Ti3Co2Au3 (P-62m), (10-10) surface, 5.9 Å film
functional: DFT-HSE06
computed band-gap energy: 0.00 eV

PtSnNb2S8 (Pm), two-dimensional structure, 2 layers
functional: DFT-HSE06
computed band-gap energy: 0.00 eV

BaNiSnGe2 (Fmm2)
functional: PBEsol+DMFT
computed band-gap energy: 0.00 eV

Hf3Cr3As2P (P-6)
functional: PBEsol+DMFT
computed band-gap energy: 0.00 eV

Li2CaAg2As2 (R-3m), (10-11) surface, 11.2 Å film
functional: r2SCAN+SOC
computed band-gap energy: 0.39 eV

Rb2NaMnF6, (100)-oriented film, about 12 Å thick, with Br for the outermost F
functional: DFT-HSE06
computed band-gap energy: 0.00 eV

ordered Ba0.5Ca0.5Te2 (P4/nbm), (100) slab, 13.8 Å film
functional: DFT-HSE06
computed band-gap energy: 1.48 eV

TiPdP, (001)-oriented film, about 11 Å thick (on the ordered crystal's own axes), with Hf for the outermost Ti
functional: DFT-HSE06
computed band-gap energy: 0.00 eV

CaLaAsSe (R3m), (11-20) surface, 6.4 Å film
functional: HISS
computed band-gap energy: 1.01 eV

CsFeGaF6 (P312), (11-20) slab, 10.8 Å film
functional: HISS
computed band-gap energy: 4.98 eV

Cs2SnHgBr6 (R-3), (11-20) surface, 12.0 Å film
functional: HISS
computed band-gap energy: 2.05 eV

Pd3Au8 (C2/m)
functional: DFT-HSE06
computed band-gap energy: 0.00 eV